[GGA-PBEsol] Zr2FeBiTe2 (P-4m2): net magnetic moment μ = 0.35 μB/atom
[PBE+U] V2Cr2O5F7 (C2): net magnetic moment μ = 0.31 μB/atom